Calculated properties

At the hybrid DFT (HSE06) level, a Cu–Si defect pair (Cu_{Ga}–Si_{As}) in zinc-blende GaAs (F-43m, no. 216) (most stable geometry for each charge state) (remark: the pair may not be bound; an unsure charge correction; one charge would lose its carrier to a band) shows a ∂(ε(-2/-3) − E_VBM)/∂P of 20 meV/GPa and a pressure coefficient of the depth of the (-2/-3) charge transition level below the conduction band edge of 97 meV/GPa.